{"compound": "Cu", "space_group": "Fm-3m", "system": "(7 -1 1) surface, unreconstructed, vicinal to (100)", "method": "DFT-PBEsol", "remark": "not checked against measurements", "work function [eV]": 4.6}